Computed values

Calculations on Au3CuAg2I8 (space group C2) with OFR2 (remark: doubtful: it includes the strain energy of another functional's geometry) yield an energy of mixing from AgCu2I4 and AgAu2I4 in the I-4 structure of -0.876 meV/atom.

With SevenNet-l3i5 (machine-learned potential), we obtain for AgCuAuI4 (space group C2) an energy of mixing from AgCu2I4 and AgAu2I4 in the I-4 structure of 0.919 meV/atom.